Simulation summary

* clean Ta(110), ordered monolayer of the phosphonic acid C4H11O3P (R-PO(OH)2 → RPO3* + H2, R = butyl), 5.21 molecules per nm², 2 per cell: rev-vdW-DF2 number of gauche defects in the tails 0 per cell, average number of molecule–surface bonds 5 per molecule, average length of the bonds between the molecule's oxygen and surface tantalum 2.26 angstrom
* a-GaZnO (Ga:Zn = 1:5), Zn atom (bonded to 4 O; 3.63 Å from the defect) at an O vacancy holding one H (charge +1; as H on metal; the missing O was bonded to 5 Zn; nearest metals Zn at 1.9 Å, Zn at 2.3 Å, Zn at 2.3 Å, Zn at 2.4 Å and Zn at 2.7 Å): r²SCAN (remark: such values missed their lab check; a learned potential made the glass) C_Q(⁶⁷Zn) -11.1 MHz, asymmetry ηQ of the quadrupole coupling tensor 0.60
* a bilayer of MoSSe (Se-Mo-S from the bottom) on MoSSe (S-Mo-Se from the bottom) in AbA BcB stacking, at +4% biaxial strain, sites lettered from the bottom, anions in capitals: rev-vdW-DF2 with spin-orbit coupling (remark: not checked against measurements) valence band splitting at the K point (top two bands) 65 meV, average electrostatic potential at the top-layer atoms relative to the bottom-layer atoms -53.7 mV
* gas-phase protolysis Ni(EtCp)2 + CH3OH → Ni(CH3O)(EtCp) + EtCpH, EtCpH: 1-ethylcyclopentadiene: ωB97M-V//ωB97X-D3(BJ) (remark: this method missed its lab check on activation energies; the saddle lies below the separated products) activation enthalpy at 298 K relative to the separated reactants on the triplet surface 84.7 kJ mol⁻¹
* m-hafnium oxide, complex formed by a substitutional Ti impurity at the Hf site and H at an interstitial site, net spin 0 μB at charge -1 and 1 μB at charge -2, in a metastable form at charge -2: HISS (remark: one charge is never the lowest (negative U); the pair isn't bound at some charges) mass-weighted displacement ΔQ between charge states -1 and -2 4.44 amu^½ Å, maximum ionic displacement between the -1 and -2 charge states 1.18 angstrom
* amorphous form of Ga₂O₃, Ga atom (bonded to 4 O; to 5 O without the defect; 2.67 Å from the defect) at interstitial H (charge +1; as a hydroxyl; nearest metals Ga at 2.3 Å, Ga at 2.4 Å, Ga at 2.7 Å, Ga at 2.7 Å and Ga at 3.0 Å): HSE06 on r²SCAN geometries (remark: such values missed their lab check; a learned potential made the glass) ⁷¹Ga quadrupolar coupling constant C_Q 23.5 MHz
* AlN(10-10), with one NH2 on each top Al and one H on each top N, adsorbed product of the step N-H* + MgCp2 → N-Mg(C5H5)* + CpH, coverage 1.08 per nm²: r²SCAN on r²SCAN+rVV10 geometries (remark: the product may have lower forms) adsorbate-induced vacuum level shift relative to the adsorbate-free surface 0.51 eV
* rutile tin dioxide (P4₂/mnm), substitutional Cr impurity at the Sn site, charge 0, spin 1, about D2h symmetry, nucleus: O with 3 Sn at 2.05 to 2.07 Å, 3.8 Å from the atom with the most spin, mean of 4 alike: DD-PBE0 on HSE06 geometries isotropic ¹⁷O hyperfine constant A_iso -2.16 MHz, ¹⁷O anisotropic HFCC A_aniso (A∥ = A_iso + 2A_aniso) -0.35 MHz, ¹⁷O NQCC 6.54 MHz, net unpaired spin inside the atomic Voronoi polyhedron 0.004 electrons
* initially clean Si(100)-p(2×2) with buckled dimers after adsorption of 1.7 N atoms per nm², reaction N(g) → N(surface), 1.18 nm² cell: RPBE//r²SCAN+rVV10 (remark: r2SCAN+rVV10 missed its lab check on metals; a rebuilt layer, which a real surface needn't reach) avg. reaction energy, zero to current coverage -5.75 eV
* SiH₃Cl* on acac-precovered NiSi(111) (mixed Ni–Si termination, 1.9 acac ligands/nm²), 1.54 nm² cell, acac: acetylacetonate: r²SCAN+rVV10//rev-vdW-DF2 (remark: the same calculation in rev-vdW-DF2 missed its lab check on clean surfaces; the clean surface's cell may differ in width) change in adsorption energy relative to the clean surface (positive = weaker binding) -0.13 eV
* a-InZnO (In:Zn = 1:2), Zn atom (bonded to 4 O at 1.99 to 2.04 Å), defect-free, quenched sample 3: r²SCAN with semicore states (remark: such values missed their lab check; a learned potential made the glass) C_Q(⁶⁷Zn) -19.2 MHz
* amorphous SiO₂ with a surface OH density of 4.1 nm⁻², C atom (in a molecule with no bond to the surface; bonded to 3 H and N; one of 6 alike) of intact adsorbed SiH(NMe2)3, coverage 0.69 per nm²: r²SCAN ΔSCF on r²SCAN+rVV10 geometries (remark: not checked against measurements; one small patch, and a learned potential made the glass; the surface is metastable, as it has a lower form) C 1s XPS chemical shift vs. gas-phase SiH[N(CH3)2]3 (C bonded to 3 H and N) -0.04 eV
* a-InGaO (In:Ga = 3:1), In atom (bonded to 7 O; to 6 O without the defect; 3.43 Å from the defect) at interstitial H (charge -1; as a hydroxyl; nearest metals Ga at 2.3 Å, In at 2.6 Å, In at 2.8 Å, Ga at 3.0 Å and In at 3.3 Å): HSE06 on r²SCAN geometries (remark: such values missed their lab check, which had only other elements; a learned potential made the glass; the structure isn't a minimum in HSE06; it may ionize in a larger cell; metals trap two of the electrons, and in HSE06 such forms are almost never as stable as charge +1; includes a lasting rearrangement of the glass) ¹¹⁵In quadrupolar coupling constant C_Q -309 MHz
* F/Cu(111) at a coverage of 9.1 atoms/nm², recoil ejection of F from the surface, kick along the outward normal to the F atom, which has 3 F-Cu bonds to the surface and is outermost, 0.66 nm² cell at 0 K: r²SCAN (remark: this method missed its lab check on differences between elements' cohesive energies) vertical dissociation energy for removing a neutral fluorine atom at fixed geometry 3.77 eV
* hexagonal boron nitride (P6₃mc), wurtzite structure, in shear on (0001) along [1-100], other stresses relaxed: RPBE true stress in shear at 1.4% strain 4.53 GPa, true stress in shear at 3.5% strain 11.3 GPa, true stress in shear at 7% strain 22.3 GPa, true stress in shear at 10.5% strain 32.7 GPa, true stress in shear at 14% strain 42.4 GPa, true stress in shear at 17.5% strain 51.0 GPa
* fluorinated α-Al2O3(0001), with 15.3 bridging F per nm², then modified (O replaced by 2 F: 4.4 per nm²), recoil ejection of AlF from the surface, kick along the outward normal to the group AlF as a whole with ligands that it shared with its neighbours, which has 5 Al-F and 1 F-Al bonds to the surface and whose Al lies 1.17 Å below the highest atom, 1.37 nm² cell at 0 K, one trajectory after a recoil of 10.09 eV, the departing fragment being the kicked atoms with any ligands that hung on them, less any that have broken away: r²SCAN molecular dynamics restoring force on the departing fragment at 109.63 fs 0.53 eV/Å, restoring force on the departing fragment at 137.94 fs 1.68 eV/Å, restoring force on the departing fragment at 173.94 fs 2.17 eV/Å